Formula	System	Method	Remark	Shortest Mn-N distance from the solute [Å]	Shortest Mn-Ir distance from the solute [Å]	Bader charge of the Mn solute [e]	Hirshfeld magnetic moment of the Mn solute [μB]	Voronoi volume of the Mn solute [Å³]
interfacial Mn in the Ir(111)/Si3N4(0001) coincidence interface (beta polymorph of Si3N4)	most stable site, one solute atom per 1.60 nm², matched at 25:3 surface cells, rotated by 30°, Si3N4 strained by 3.2% and 3.2%	DFT (r2SCAN)	an idealized interface, with no sites tried inside the Si3N4	2.23	2.61	1.11	3.97	16.1